Calculated properties

| formula | system | functional | remark | result |
|---|---|---|---|---|
| amorphous In-Zn oxide (In:Zn = 1:2) | Zn atom (bonded to 5 O; 3.71 Å from the defect) at interstitial H (charge -1; as a hydroxyl; nearest metals Zn at 2.3 Å, In at 2.4 Å, Zn at 2.5 Å, Zn at 2.6 Å and In at 3.1 Å) | LAK on r²SCAN geometries | such values missed their lab check; a learned potential made the glass; it may ionize in a larger cell; metals trap two of the electrons, and in HSE06 such forms are almost never as stable as charge +1; includes a lasting rearrangement of the glass; the sign means little, as η is near 1 | nuclear quadrupole coupling constant C_Q of ⁶⁷Zn -23.3 MHz |
| a-Ga-Zn-O (cation ratio Ga:Zn = 1:2) | Zn atom (bonded to 4 O; 3.13 Å from the defect) at an O vacancy (charge +2; the missing O was bonded to 2 Ga and 2 Zn; nearest metals Zn at 2.1 Å, Ga at 2.2 Å, Ga at 2.5 Å, Zn at 2.6 Å and Zn at 3.1 Å) | r2SCAN | such values missed their lab check; a learned potential made the glass; includes a lasting rearrangement of the glass | nuclear quadrupole coupling constant C_Q of ⁶⁷Zn 23.5 MHz; asymmetry parameter η of the electric field gradient tensor 0.83 |
| a-In–Ga–Zn–O with cation ratio In:Ga:Zn = 2:1:3 | Zn atom (bonded to 4 O; to 5 O without the defect; 2.53 Å from the defect) at an O vacancy holding one H (charge -1; as H on metal; the missing O was bonded to 2 In, 1 Ga and 1 Zn; nearest metals In at 2.0 Å, In at 2.2 Å, Zn at 2.5 Å, Ga at 3.0 Å and Zn at 3.1 Å) | r2SCAN | such values missed their lab check; a learned potential made the glass; metals trap two of the electrons, and in HSE06 such forms are almost never as stable as charge +1 | nuclear quadrupole coupling constant C_Q of ⁶⁷Zn -33.9 MHz; asymmetry parameter η of the electric field gradient tensor 0.45 |
| a-Ga-Zn-O (cation ratio Ga:Zn = 1:1) | Zn atom (bonded to 4 O at 1.94 to 2.02 Å) (the higher in coupling of 2 such), defect-free, quenched sample 5 | LAK on r²SCAN geometries | such values missed their lab check; a learned potential made the glass | nuclear quadrupole coupling constant C_Q of ⁶⁷Zn 24.3 MHz |